Calculated properties

homogeneous gas reaction in which WCl5 and SiH2I2 swap ligands to yield WCl4I and SiH2ClI
functional: ωB97X-D3(BJ)
interatomic distance R(W-I) of the newly created bond in the first product: 2.55 Å
W-I Mayer BO (bond formed, product 1): 1.29
Hirshfeld charge of W in the first product: 0.45 e
length of the newly formed Si–Cl bond in the second product: 2.04 Å
Si–Cl Mayer bond order in the second product (new bond): 1.18
Hirshfeld charge on Si in the second product: 0.30 e